Simulation summary

## rhombohedral ZnInGaO4 in R3m, Y substituting for Ga, ordered cell, neutral defect
HSE06 hybrid DFT results
minimum principal value of the onsite force-constant tensor Φii of the yttrium atom: 19.5 eV/Å²
middle eigenvalue of the on-site force-constant matrix of Y: 22.4 eV/Å²
largest eigenvalue of the on-site force-constant matrix of Y: 22.4 eV/Å²

## 4H-SiC, Y substituting for C, polytype 4H, site C(k), defect charge +2, unpaired electrons: 1, Y off-site after relaxation
r2SCAN meta-GGA results
minimum principal value of the onsite force-constant tensor Φii of the yttrium atom: 9.5 eV/Å²
middle eigenvalue of the on-site force-constant matrix of Y: 19.1 eV/Å²
largest eigenvalue of the on-site force-constant matrix of Y: 39.7 eV/Å²

## cubic BN in F-43m, Y substituting for B, zero net charge
DFT (PBEsol) results
remark: from a small supercell, whose images affect the defect strongly
diagonal element of the isotropic on-site force-constant matrix of Y: 37.1 eV/Å²

## AlN, Y substituting for Al, zero net charge
r2SCAN meta-GGA results
minimum principal value of the onsite force-constant tensor Φii of the yttrium atom: 20.1 eV/Å²
middle eigenvalue of the on-site force-constant matrix of Y: 24.6 eV/Å²
largest eigenvalue of the on-site force-constant matrix of Y: 24.6 eV/Å²

## GaAs, Y substituting for Ga, zero net charge
HSE06 hybrid DFT results
remark: from a small supercell, whose images affect the defect strongly
diagonal element of the isotropic on-site force-constant matrix of Y: 10.4 eV/Å²

## cubic C in Fd-3m, substitutional Y impurity, zero net charge, N↑ − N↓ = 1
r2SCAN meta-GGA results
remark: rough, as a distortion around the defect is nearly unstable
minimum principal value of the onsite force-constant tensor Φii of the yttrium atom: 19.4 eV/Å²
middle eigenvalue of the on-site force-constant matrix of Y: 34.3 eV/Å²
largest eigenvalue of the on-site force-constant matrix of Y: 50.3 eV/Å²

## zinc-blende AlP in F-43m, Y on Al's site, neutral
DFT (PBEsol) results
remark: from a small supercell, whose images affect the defect strongly
diagonal element of the isotropic on-site force-constant matrix of Y: 10.6 eV/Å²

## Ge, substitutional Y impurity, q = -1, with off-site relaxation of the yttrium atom
DFT (PBEsol) results
remark: from a small supercell, whose images affect the defect strongly; the host's gap nearly or wholly closes in this functional; rough, as an atom is too loosely held to be harmonic; rough, as it relaxed to another structure than r2SCAN's; that move may be an artifact of one k-point; rough, as its distortion may be an artifact of one k-point
minimum principal value of the onsite force-constant tensor Φii of the yttrium atom: 3.2 eV/Å²
middle eigenvalue of the on-site force-constant matrix of Y: 4.5 eV/Å²
largest eigenvalue of the on-site force-constant matrix of Y: 9.6 eV/Å²